Simulation summary

- tetragonal (P42/nmc) HfO2, clamped to the polar phase's (001) plane at +1% biaxial strain, in its own lowest orientation: r2SCAN+rVV10 crystal volume per cation-sublattice site 33.64 Å3, mean in-plane stress (tensile positive) 4.6 GPa
- polar orthorhombic (Pca21) ZrO2 with Ba on 3.12% of the cation sites and compensating vacancies on 1.56% of the O sites, (111) film, εxx = εyy = -1%, single SQS cell (Zr31BaO63), lowest unconstrained switching pathway found, 32 f.u. switched: r2SCAN+rVV10 volume per cation site at the transition state 34.08 Å3, calculated VBM–CBM gap (at the transition state) 4.20 eV
- polar orthorhombic (Pca21) Hf0.5Zr0.5O2 with Gd on 12.5% of the cation sites and Ta on 12.5% of the cation sites, zero external stress, random alloy modelled by one Hf12Zr12Gd4Ta4O64 SQS: r2SCAN+rVV10 crystal volume per cation-sublattice site 34.04 Å3, avg. polar displacement of anions vs. ideal fluorite lattice sites 0.286 Å
- La-substituted wurtzite AlN (8.33% cation-site substitution), +2% biaxially strained (0001) film, disorder represented by a single Al44La4N48 SQS, concerted polarization flip through the flat-layered hexagonal structure: r2SCAN+rVV10 volume per cation site at the transition state 20.77 Å3, c/a ratio at the transition state 1.406, calculated VBM–CBM gap (at the transition state) 2.82 eV
- Hf0.5Zr0.5O2 (Pca2₁) doped with Ti at 9.38% of the cation sublattice, σ = 0, Zr15Hf14Ti3O64 SQS (one configuration), homogeneous P reversal through P4_2/nmc: r2SCAN+rVV10 volume per cation site at the transition state 33.44 Å3, calculated VBM–CBM gap (at the transition state) 3.60 eV
- ZrO2, tetragonal, S.G. P42/nmc, 6.25% of cation sites occupied by Si, film constrained in plane to the (111) net of the polar phase, biaxially strained by 0%, own lowest-energy orientation, alloy modeled by one Zr30Si2O64 SQS: r2SCAN+rVV10 crystal volume per cation-sublattice site 33.67 Å3, mean in-plane stress (tensile positive) 1.6 GPa
- polar orthorhombic (Pca21) HfO2 with Ba on 3.12% of the cation sites and compensating vacancies on 1.56% of the O sites, (001) film at -3% biaxial strain, one quasi-random Hf31BaO63 cell, uniform polarization reversal with oxygen crossing the cation planes, through Pbcm: r2SCAN+rVV10 volume per cation site at the transition state 32.13 Å3, calculated VBM–CBM gap (at the transition state) 4.13 eV
- polar orthorhombic (Pca21) HfO2 with uncompensated vacancies on 1.56% of the O sites, (001) film at +2% biaxial strain, Hf32O63 cell, uniform polarization reversal with oxygen crossing the cation planes, through Pbcm: r2SCAN+rVV10 volume per cation site at the transition state 32.61 Å3, calculated VBM–CBM gap (at the transition state) 2.24 eV
- polar orthorhombic (Pca21) HfO2 with Mg on 3.12% of the cation sites and compensating vacancies on 1.56% of the O sites, ε = 0% (biaxial), (001) film, Hf31MgO63 SQS supercell, uniform P reversal along the tetragonal-mediated path: r2SCAN+rVV10 (remark: the tetragonal structure is distorted) volume per cation site at the transition state 33.16 Å3, calculated VBM–CBM gap (at the transition state) 4.75 eV
- Ca,Mo:HfO2, orthorhombic Pbcn, 6.25% Ca + 6.25% Mo on cation sites, zero external stress, random alloy modelled by one Hf28Ca2Mo2O64 SQS: r2SCAN+rVV10 crystal volume per cation-sublattice site 36.48 Å3
- Ge-substituted Pbca ZrO2 (antipolar orthorhombic), Ge/(all cations) = 6.25%, film constrained in plane to the (001) net of the polar phase, biaxially strained by +2%, own lowest-energy orientation, alloy modeled by one Zr30Ge2O64 SQS: r2SCAN+rVV10 crystal volume per cation-sublattice site 34.22 Å3, mean in-plane stress (tensile positive) 8.7 GPa
- t-phase ZrO2 (space group P42/nmc) with 12.5 cation% Gd and 12.5 cation% Nb, zero external stress, random alloy modelled by one Zr24Gd4Nb4O64 SQS: r2SCAN+rVV10 crystal volume per cation-sublattice site 34.27 Å3
- ZrO2, tetragonal, S.G. P42/nmc, 18.8% of cation sites occupied by Si, zero external stress, random alloy modelled by one Zr26Si6O64 SQS: r2SCAN+rVV10 (remark: the tetragonal cell is distorted, and is tetragonal only on average) crystal volume per cation-sublattice site 32.93 Å3
- non-polar orthorhombic (Pbcn) HfO2 with Si on 6.25% of the cation sites, with the dopants filling adjacent cation planes in turn, normal to the polar phase's b axis, stress-free, Hf30Si2O64 cell: r2SCAN+rVV10 crystal volume per cation-sublattice site 35.36 Å3
- wurtzite AlN with Mg on 8.33% of the cation sites and Si on 8.33% of the cation sites, stress-free, one quasi-random Al40Mg4Si4N48 cell, lowest unconstrained path found for polarization reversal in 48 formula units: r2SCAN+rVV10 volume per cation site at the transition state 21.26 Å3, c/a ratio at the transition state 1.620, calculated VBM–CBM gap (at the transition state) 3.80 eV
- Ga-doped antipolar orthorhombic Pbca Hf0.5Zr0.5O2 with 6.25% Ga on the cation sites and 1.56% charge-compensating O vacancies on the O sites, film constrained in plane to the (001) net of the polar phase, biaxially strained by +3%, own lowest-energy orientation, alloy modeled by one Hf15Zr15Ga2O63 SQS: r2SCAN+rVV10 crystal volume per cation-sublattice site 34.14 Å3, mean in-plane stress (tensile positive) 10.8 GPa
- polar orthorhombic (Pca21) HfO2 with Mg on 3.12% of the cation sites and compensating vacancies on 1.56% of the O sites, stress-free, one quasi-random Hf31MgO63 cell, uniform polarization reversal through the tetragonal structure: r2SCAN+rVV10 volume per cation site at the transition state 33.10 Å3, calculated VBM–CBM gap (at the transition state) 4.72 eV
- polar orthorhombic (Pca21) HfO2 with Zr on 75% of the cation sites, with the dopants filling adjacent cation planes in turn, normal to the polar phase's b axis, stress-free, Zr24Hf8O64 cell: r2SCAN+rVV10 crystal volume per cation-sublattice site 33.69 Å3, avg. polar displacement of anions vs. ideal fluorite lattice sites 0.289 Å
- ZrO2 in the polar orthorhombic Pca2_1 structure with Gd replacing 6.25% and Ge replacing 3.12% of the cations, charge-balanced by vacancies on 1.56% of the O sites, stress-free, one Zr29Gd2GeO63 SQS, most favourable unconstrained ferroelectric reversal path identified in a cell of 32 f.u.: r2SCAN+rVV10 (remark: 4f levels left out) volume per cation site at the transition state 34.30 Å3, calculated VBM–CBM gap (at the transition state) 4.07 eV
- wurtzite-type GaN with scandium on 25% of the cation sites, segregated to every second (0001) plane, no applied stress, Ga36Sc12N48 supercell, polarization reversed uniformly by way of the layered hexagonal phase: r2SCAN+rVV10 volume per cation site at the transition state 23.05 Å3, c/a ratio at the transition state 1.325, calculated VBM–CBM gap (at the transition state) 1.46 eV
- layered hexagonal (held flat) Al0.67Sc0.33N with P on 8.33% of the anion sites, zero external stress, random alloy modelled by one Al32Sc16P4N44 SQS: r2SCAN+rVV10 crystal volume per cation-sublattice site 23.14 Å3, c/a axial ratio 1.274
- wurtzite GaN with La on 16.7% of the cation sites, (0001) film at +3% biaxial strain, one quasi-random Ga40La8N48 cell: r2SCAN+rVV10 crystal volume per cation-sublattice site 26.33 Å3, c/a axial ratio 1.530, ū (cell-averaged internal parameter) 0.3890, mean in-plane stress (tensile positive) 8.6 GPa
- strontium-doped tetragonal ZrO2 (space group P42/nmc) with Sr on 3.12% of its cation sites and compensating vacancies on 1.56% of its O sites, film constrained in plane to the (001) net of the polar phase, biaxially strained by -3%, own lowest-energy orientation, alloy modeled by one Zr31SrO63 SQS: r2SCAN+rVV10 crystal volume per cation-sublattice site 33.06 Å3, mean in-plane stress (tensile positive) -9.1 GPa
- B-substituted wurtzite GaN (8.33% cation-site substitution), -2% biaxially strained (0001) film, disorder represented by a single Ga44B4N48 SQS, concerted polarization flip through the flat-layered hexagonal structure: r2SCAN+rVV10 volume per cation site at the transition state 22.95 Å3, c/a ratio at the transition state 1.845, calculated VBM–CBM gap (at the transition state) 2.48 eV
- wurtzite AlN with Mg on 37.5% of the cation sites and Mo on 12.5% of the cation sites, stress-free, one quasi-random Al24Mg18Mo6N48 cell: r2SCAN+rVV10 (remark: an electronic state is unsure) crystal volume per cation-sublattice site 23.08 Å3, c/a axial ratio 1.532, ū (cell-averaged internal parameter) 0.4000
- monoclinic Hf0.5Zr0.5O2, space group P21/c, with Si substituted on 6.25% of the cation sublattice, film constrained in plane to the (111) net of the polar phase, biaxially strained by -2%, own lowest-energy orientation, alloy modeled by one Hf15Zr15Si2O64 SQS: r2SCAN+rVV10 (remark: the monoclinic phase is strongly distorted) crystal volume per cation-sublattice site 34.27 Å3, mean in-plane stress (tensile positive) -1.3 GPa
- wurtzite Al0.83Sc0.17N with Lu on 4.17% of the cation sites, stress-free, one quasi-random Al38Sc8Lu2N48 cell: r2SCAN+rVV10 crystal volume per cation-sublattice site 22.33 Å3, c/a axial ratio 1.568, ū (cell-averaged internal parameter) 0.3877
- europium-doped tetragonal Hf0.5Zr0.5O2 (space group P42/nmc) with Eu on 6.25% of its cation sites and compensating vacancies on 1.56% of its O sites, zero external stress, random alloy modelled by one Hf15Zr15Eu2O63 SQS: r2SCAN+rVV10 crystal volume per cation-sublattice site 33.69 Å3
- layered hexagonal (held flat) AlN with Sc on 25% of the cation sites, clamped to the wurtzite phase's (0001) plane at -3% biaxial strain, one quasi-random Al36Sc12N48 cell: r2SCAN+rVV10 crystal volume per cation-sublattice site 19.60 Å3, c/a axial ratio 1.485, mean in-plane stress (tensile positive) -50.8 GPa
- ZrO2 (Pca2₁) doped with Ce at 6.25% of the cation sublattice, film constrained in plane to the (111) net of the polar phase, biaxially strained by -3%, own lowest-energy orientation, alloy modeled by one Zr30Ce2O64 SQS: r2SCAN+rVV10 crystal volume per cation-sublattice site 33.28 Å3, mean in-plane stress (tensile positive) -12.4 GPa
- Ca-doped antipolar orthorhombic Pbca ZrO2 with 3.12% Ca on the cation sites and 1.56% charge-compensating O vacancies on the O sites, film constrained in plane to the (001) net of the polar phase, biaxially strained by +2%, own lowest-energy orientation, alloy modeled by one Zr31CaO63 SQS: r2SCAN+rVV10 crystal volume per cation-sublattice site 34.48 Å3, mean in-plane stress (tensile positive) 6.3 GPa
- tetragonal (P42/nmc) HfO2 with Ca on 3.12% of the cation sites and compensating vacancies on 1.56% of the O sites, clamped to the polar phase's (111) plane at +2% biaxial strain, in its own lowest orientation, one quasi-random Hf31CaO63 cell: r2SCAN+rVV10 (remark: the tetragonal cell is distorted, and is tetragonal only on average) crystal volume per cation-sublattice site 33.65 Å3, mean in-plane stress (tensile positive) 2.6 GPa